Calculations on Ga-site Na in cubic GaP (Δμi = 0 for all elements, relative to the elemental phases) with DFT-HSE06 (remark: not checked against measurements) yield a formation energy with Fermi level in mid gap of 2.71 eV, a most stable charge with Fermi level in mid gap of -2 e, a formation energy with Fermi level at valence band top (charge +1) of 3.55 eV, a formation energy with Fermi level at valence band top (charge 0) of 3.66 eV, a formation energy with Fermi level at valence band top (charge -1) of 4.14 eV and a formation energy with Fermi level at valence band top (charge -2) of 4.97 eV.

With r²SCAN+rVV10 with HSE06 band edges, we obtain for interstitial W in gamma-InSe (R3m) (with the pure elements as reservoirs) (remark: a lower state may be missing; not checked against measurements) a formation energy with Fermi level in mid gap of 4.69 eV and a most stable charge with Fermi level in mid gap of 0.00 e.

With DFT-HSE06, we obtain for Ta on Ce's site in ceria (CeO2) (Fm-3m) (with the pure elements as reservoirs) (remark: a hybrid suits this metal reservoir poorly; not checked against measurements) a formation energy with Fermi level in mid gap of 1.56 eV, a most stable charge with Fermi level in mid gap of 1 e and a formation energy with Fermi level at valence band top (charge +1) of -0.25 eV.

Calculations on the F interstitial in alpha-quartz SiO2 (Δμi = 0 for all elements, relative to the elemental phases) with rev-vdW-DF2 with HSE06 band edges (remark: a lower state may be missing; not checked against measurements) yield a formation energy with Fermi level in mid gap of -1.08 eV and a most stable charge with Fermi level in mid gap of -1 e.

With DFT-HSE06, we obtain for As-site C in ordered In0.75Al0.25As (P-43m) (ordered alloy, chemical potentials referenced to the elemental phases) (remark: not checked against measurements) a formation energy with Fermi level in mid gap of 3.13 eV, a most stable charge with Fermi level in mid gap of -1 e and a formation energy with Fermi level at valence band top (charge -1) of 3.65 eV.

With rev-vdW-DF2 with HSE06 band edges, we obtain for interstitial C in 2H-WSe2 (P63/mmc) (with the pure elements as reservoirs) (remark: a lower state may be missing; not checked against measurements) a formation energy with Fermi level in mid gap of 3.28 eV and a most stable charge with Fermi level in mid gap of 0.00 e.

With r²SCAN+rVV10 with HSE06 band edges, we obtain for the Cu interstitial in As2Se3 (C2/m) (Δμi = 0 for all elements, relative to the elemental phases) (remark: a lower state may be missing; not checked against measurements) a formation energy with Fermi level in mid gap of 0.37 eV and a most stable charge with Fermi level in mid gap of 1 e.

With r²SCAN with HSE06 band edges, we obtain for Si on Mg's site in rutile MgF2 (P42/mnm) (with the pure elements as reservoirs) (remark: an unsure finite-size correction; not checked against measurements) a formation energy with Fermi level in mid gap of 3.10 eV and a most stable charge with Fermi level in mid gap of 2 e.

With DFT-HSE06, we obtain for N-site Si in wurtzite GaN (Δμi = 0 for all elements, relative to the elemental phases) (remark: not checked against measurements) a formation energy with Fermi level in mid gap of 6.12 eV, a most stable charge with Fermi level in mid gap of 0.00 e, a formation energy with Fermi level at valence band top (charge +3) of 3.22 eV, a formation energy with Fermi level at valence band top (charge +1) of 4.91 eV, a formation energy with Fermi level at valence band top (charge 0) of 6.12 eV and a formation energy with Fermi level at valence band top (charge -1) of 7.85 eV.

With rev-vdW-DF2 with HSE06 band edges, we obtain for O-site F in α-Al2O3 (R-3c) (Δμi = 0 for all elements, relative to the elemental phases) (remark: not checked against measurements) a formation energy with Fermi level in mid gap of 0.70 eV and a most stable charge with Fermi level in mid gap of 1 e.

Calculations on O-site Cl in Pb2ZrTiO6 (R3m) (Wyckoff position 9b, coordinated by 1 Ti and 1 Zr at 2.05 Å on average, elemental reservoirs) with rev-vdW-DF2 with HSE06 band edges (remark: not converged with the cell's size; not checked against measurements) yield a formation energy with Fermi level in mid gap of 2.12 eV and a most stable charge with Fermi level in mid gap of 1 e.

Calculations on Dy-site In in Dy2O3 (Ia-3) (Wyckoff site 8a, coordination number 6 with O ligands, mean distance 2.28 Å, each chemical potential equal to the energy per atom of the pure element) with r²SCAN with HSE06 band edges (remark: the guest's 4f shell is frozen; not checked against measurements) yield a formation energy with Fermi level in mid gap of 5.05 eV and a most stable charge with Fermi level in mid gap of 0.00 e.

Calculations on Ga-site Si in corundum-type Ga2O3 (Δμi = 0 for all elements, relative to the elemental phases) with rev-vdW-DF2 with HSE06 band edges (remark: not checked against measurements) yield a formation energy with Fermi level in mid gap of -2.71 eV and a most stable charge with Fermi level in mid gap of 1 e.

With rev-vdW-DF2 with HSE06 band edges, we obtain for La on Zr's site in ZrO2 (Pca21) (with the pure elements as reservoirs) (remark: not checked against measurements) a formation energy with Fermi level in mid gap of 1.50 eV and a most stable charge with Fermi level in mid gap of -1 e.

With rev-vdW-DF2 with HSE06 band edges, we obtain for the Mo interstitial in wurtzite BeO (Δμi = 0 for all elements, relative to the elemental phases) (remark: a lower state may be missing; not checked against measurements) a formation energy with Fermi level in mid gap of 13.11 eV and a most stable charge with Fermi level in mid gap of 1 e.

With DFT-HSE06, we obtain for the C interstitial in zinc-blende Ge0.5Si0.5 (Δμi = 0 for all elements, relative to the elemental phases) (remark: a lower state may be missing; not checked against measurements) a formation energy with Fermi level in mid gap of 4.17 eV, a most stable charge with Fermi level in mid gap of 0.00 e, a formation energy with Fermi level at valence band top (charge +1) of 3.87 eV, a formation energy with Fermi level at valence band top (charge 0) of 4.17 eV and a formation energy with Fermi level at valence band top (charge -1) of 5.08 eV.